Calculated properties

oxygen vacancy (V_O) close to the interface between amorphous HfO2 and amorphous Al2O3, 1.7 Å from interface 2 in a-HfO2, coordinated by 1 Al and 2 Hf | HSE06 (remark: one site in one model) | net spin moment (charge state -1): 1 μB | shortest distance across the vacancy, Al-Hf (charge state -1): 2.99 Å | largest Hirshfeld spin of one atom, on Hf (charge state -1): 0.48 μB
iPrCpH adsorbed on hydroxylated α-Al2O3(0001), with 15.3 bridging OH per nm², coverage 0.73 per nm², intact | rev-vdW-DF2//r2SCAN+rVV10 (remark: not checked against measurements) | adsorption energy (negative if bound): -0.70 eV
clean (100) surface of cubic TaN after uptake of 2.6 Cl atoms/nm², 0.77 nm^2 surface supercell | r2SCAN+rVV10 (remark: from a provisional projection; the starting surface has a lower form) | mean ICOHP of the intact back bonds to N before the modification (surface Ta bonded to 1 Cl of the added atoms): -4.08 eV | mean ICOHP of the intact back bonds to N after the modification (surface Ta bonded to 1 Cl of the added atoms): -3.66 eV
amorphous In-Ga-Zn oxide (In:Ga:Zn = 4:2:3), O atom (bonded to 4 In; to 3 In without the defect; 2.69 Å from the defect) at an O vacancy holding one H (charge -1; as H on metal; the missing O was bonded to 3 In; nearest metals In at 1.7 Å, In at 2.1 Å, In at 2.3 Å, Ga at 3.0 Å and Zn at 3.1 Å) | r2SCAN (remark: such values missed their lab check; a learned potential made the glass; it may ionize in a larger cell; metals trap two of the electrons, and in HSE06 such forms are almost never as stable as charge +1) | quadrupole coupling C_Q of ¹⁷O: -1.97 MHz | field-gradient asymmetry η: 0.89